Computed values

When Ca+Zr co-substituted rocksalt GaN (cation-site fractions: 12.5% Ca, 12.5% Zr) (zero external stress, random alloy modelled by one Ga36Ca6Zr6N48 SQS) is calculated with r²SCAN+rVV10, the effective coordination number of N is 4.1 and the mean bond length of N is 2.058 Å. We ran r²SCAN+rVV10 on sphalerite-type AlN with Zn and Hf occupying 25% and 25% of the cation sublattice, respectively (zero external stress, random alloy modelled by one Al24Zn12Hf12N48 SQS) and found that its effective coordination number of N is 3.8 and its mean bond length of N is 1.961 Å. We ran r²SCAN+rVV10 on layered hexagonal (held flat) AlN with Ca on 8.33% of the cation sites and Si on 8.33% of the cation sites (clamped to the wurtzite phase's (0001) plane at +3% biaxial strain, one quasi-random Al40Ca4Si4N48 cell) and found that its effective coordination number of N is 3.9 and its mean bond length of N is 1.895 Å. When wurtzite AlN with Zn on 8.33% of the cation sites and Si on 8.33% of the cation sites ((0001) film at -1% biaxial strain, one quasi-random Al40Zn4Si4N48 cell) is calculated with r²SCAN+rVV10, the effective coordination number of N is 3.9 and the mean bond length of N is 1.869 Å. We ran r²SCAN+rVV10 on wurtzite-type Ga0.75Sc0.25N with indium substituted on 2.08% of the cation sites (zero external stress, random alloy modelled by one Ga35Sc12InN48 SQS) and found that its effective coordination number of N is 3.9 and its mean bond length of N is 1.982 Å. We ran r²SCAN+rVV10 on Ca+Ti co-substituted rocksalt AlN (cation-site fractions: 25% Ca, 25% Ti) (zero external stress, random alloy modelled by one Al24Ca12Ti12N48 SQS) and found that its effective coordination number of N is 4.7 and its mean bond length of N is 2.076 Å. We ran r²SCAN+rVV10 on sphalerite-type AlN with Be and Hf occupying 16.7% and 16.7% of the cation sublattice, respectively (zero external stress, random alloy modelled by one Al32Be8Hf8N48 SQS) and found that its effective coordination number of N is 3.9 and its mean bond length of N is 1.904 Å. When planar-constrained hexagonal h-AlN with 16.7% of the cations replaced by Zn and 8.33% by V (zero external stress, random alloy modelled by one Al36Zn8V4N48 SQS) is calculated with r²SCAN+rVV10, the effective coordination number of N is 4.4 and the mean bond length of N is 1.951 Å. We ran r²SCAN+rVV10 on planar-constrained hexagonal h-AlN with 16.7% of the cations replaced by Ca and 16.7% by Hf (zero external stress, random alloy modelled by one Al32Ca8Hf8N48 SQS) and found that its effective coordination number of N is 4.1 and its mean bond length of N is 2.017 Å. When Mg/Ta co-substituted wurtzite AlN with cation-site fractions of 25% Mg and 12.5% Ta ((0001)-oriented film at +1% biaxial strain, single Al30Mg12Ta6N48 special quasirandom structure) is calculated with r²SCAN+rVV10, the effective coordination number of N is 3.8 and the mean bond length of N is 1.940 Å. We ran r²SCAN+rVV10 on layered hexagonal (held flat) Al0.67Sc0.33N with La on 8.33% of the cation sites (clamped to the wurtzite phase's (0001) plane at -1% biaxial strain, one quasi-random Al28Sc16La4N48 cell) and found that its effective coordination number of N is 3.3 and its mean bond length of N is 1.910 Å. When Zn/Zr co-substituted wurtzite AlN with cation-site fractions of 16.7% Zn and 16.7% Zr (zero external stress, random alloy modelled by one Al32Zn8Zr8N48 SQS) is calculated with r²SCAN+rVV10, the effective coordination number of N is 3.8 and the mean bond length of N is 1.938 Å. We ran r²SCAN+rVV10 on wurtzite-type Al0.75Sc0.25N containing Hf at 6.25% of cation sites and charge-balancing cation vacancies at 2.08% of cation sites (zero external stress, random alloy modelled by one Al32Sc12Hf3N48 SQS) and found that its effective coordination number of N is 3.7 and its mean bond length of N is 1.942 Å. When zinc blende GaN with Mg on 16.7% of the cation sites and Hf on 16.7% of the cation sites (stress-free, one quasi-random Ga32Mg8Hf8N48 cell) is calculated with r²SCAN+rVV10, the effective coordination number of N is 3.9 and the mean bond length of N is 1.986 Å. We ran r²SCAN+rVV10 on wurtzite Al0.75Sc0.25N with Si on 2.08% of the cation sites and C on 2.08% of the anion sites (zero external stress, random alloy modelled by one Al35Sc12SiCN47 SQS) and found that its effective coordination number of N is 3.8, its mean bond length of N is 1.929 Å, its effective coordination number of C is 3.8 and its mean bond length of C is 1.916 Å. When Sr/Ge co-substituted wurtzite GaN with cation-site fractions of 25% Sr and 25% Ge (zero external stress, random alloy modelled by one Ga24Sr12Ge12N48 SQS) is calculated with r²SCAN+rVV10, the effective coordination number of N is 3.0 and the mean bond length of N is 1.935 Å. When layered hexagonal (held flat) Ga0.75Sc0.25N with Al on 33.3% of the cation sites (stress-free, one quasi-random Ga20Al16Sc12N48 cell) is calculated with r²SCAN+rVV10, the effective coordination number of N is 4.3 and the mean bond length of N is 2.010 Å. When wurtzite Al0.67Sc0.33N with Ge on 18.8% of the cation sites and compensating vacancies on 6.25% of the cation sites (stress-free, one quasi-random Al20Sc16Ge9N48 cell) is calculated with r²SCAN+rVV10, the effective coordination number of N is 3.4 and the mean bond length of N is 1.935 Å. We ran r²SCAN+rVV10 on zinc blende Al0.67Sc0.33N with Ca on 12.5% of the cation sites and compensating vacancies on 4.17% of the N sites (stress-free, one quasi-random Al26Sc16Ca6N46 cell) and found that its effective coordination number of N is 3.5 and its mean bond length of N is 1.960 Å. When B/Lu co-substituted wurtzite AlN with cation-site fractions of 4.17% B and 4.17% Lu (zero external stress, random alloy modelled by one Al44B2Lu2N48 SQS) is calculated with r²SCAN+rVV10, the effective coordination number of N is 3.8 and the mean bond length of N is 1.877 Å. When sphalerite-type Al0.83Sc0.17N with Lu occupying 4.17% of the cation sublattice (zero external stress, random alloy modelled by one Al38Sc8Lu2N48 SQS) is calculated with r²SCAN+rVV10, the effective coordination number of N is 3.9 and the mean bond length of N is 1.928 Å. When zinc blende Al0.67Sc0.33N with In on 4.17% of the cation sites (stress-free, one quasi-random Al30Sc16In2N48 cell) is calculated with r²SCAN+rVV10, the effective coordination number of N is 3.8 and the mean bond length of N is 1.957 Å. We ran r²SCAN+rVV10 on In-doped rocksalt Ga0.75Sc0.25N with 12.5% of the cation sites substituted (zero external stress, random alloy modelled by one Ga30Sc12In6N48 SQS) and found that its effective coordination number of N is 5.8 and its mean bond length of N is 2.164 Å. When Mg/Sn co-substituted wurtzite AlN with cation-site fractions of 25% Mg and 25% Sn (zero external stress, random alloy modelled by one Al24Mg12Sn12N48 SQS) is calculated with r²SCAN+rVV10, the effective coordination number of N is 3.8 and the mean bond length of N is 1.968 Å. When sphalerite-type Al0.67Sc0.33N with Gd occupying 8.33% of the cation sublattice (zero external stress, random alloy modelled by one Al28Sc16Gd4N48 SQS) is calculated with r²SCAN+rVV10, the effective coordination number of N is 3.7 and the mean bond length of N is 1.973 Å. We ran r²SCAN+rVV10 on sphalerite-type AlN with Ca and V occupying 8.33% and 4.17% of the cation sublattice, respectively (zero external stress, random alloy modelled by one Al42Ca4V2N48 SQS) and found that its effective coordination number of N is 3.7 and its mean bond length of N is 1.897 Å. When polar orthorhombic HfO2 (space group Pca2_1) with 12.5% of the cations replaced by Nb and 6.25% of the anions replaced by N (zero external stress, random alloy modelled by one Hf28Nb4O60N4 SQS) is calculated with r²SCAN+rVV10, the effective coordination number of N is 3.7 and the mean bond length of N is 2.092 Å. When polar orthorhombic HfO2 (space group Pca2_1) with 3.12% of the cations replaced by Nb and 1.56% of the anions replaced by N (zero external stress, random alloy modelled by one Hf31NbO63N SQS) is calculated with r²SCAN+rVV10, the effective coordination number of N is 3.4 and the mean bond length of N is 2.081 Å. We ran r²SCAN+rVV10 on wurtzite-type Al0.75Sc0.25N with yttrium substituted on 12.5% of the cation sites (zero external stress, random alloy modelled by one Al30Sc12Y6N48 SQS) and found that its effective coordination number of N is 3.6 and its mean bond length of N is 1.962 Å. When Li/Hf co-substituted wurtzite GaN with cation-site fractions of 2.08% Li and 4.17% Hf (zero external stress, random alloy modelled by one Ga45Hf2LiN48 SQS) is calculated with r²SCAN+rVV10, the effective coordination number of N is 4.0 and the mean bond length of N is 1.951 Å. We ran r²SCAN+rVV10 on Al0.75Sc0.25N constrained to the flat-layered hexagonal structure and containing 18.8% Ca on a cation basis plus compensating V_N on 6.25% of the N sublattice (zero external stress, random alloy modelled by one Al27Sc12Ca9N45 SQS) and found that its effective coordination number of N is 3.9 and its mean bond length of N is 2.005 Å. We ran r²SCAN+rVV10 on wurtzite-type Al0.75Sc0.25N with boron substituted on 8.33% of the cation sites ((0001)-oriented film at 0% biaxial strain, single Al32Sc12B4N48 special quasirandom structure) and found that its effective coordination number of N is 3.2 and its mean bond length of N is 1.833 Å.